Calculated properties

Ca2AsCl (P3m1), (0001) plane strained biaxially by -1.5% | PET-MAD-S 1.6 (machine-learned potential) | total energy per atom referenced to zero strain: 2.982 meV/atom | average of the two in-plane principal stresses (tension taken as positive): -1.090 GPa
Hf2Zr3CN4 (R-3m), (0001) plane strained biaxially by -1% | PET-MAD-S 1.6 (machine-learned potential) | total energy per atom referenced to zero strain: 3.013 meV/atom | average of the two in-plane principal stresses (tension taken as positive): -4.018 GPa
Bi2Sb2SeTe5 (R3m), -2.25% biaxial strain in the (0001) plane | MACE-MPA-0+D3(BJ) (machine-learned potential) | total energy per atom referenced to zero strain: 5.971 meV/atom | average of the two in-plane principal stresses (tension taken as positive): -1.366 GPa
SnWO5 (Pmn21), -1.2% uniaxial strain along [001] | DFT-PBEsol | total energy per atom referenced to zero strain: 1.137 meV/atom | uniaxial stress (tension positive): -1.965 GPa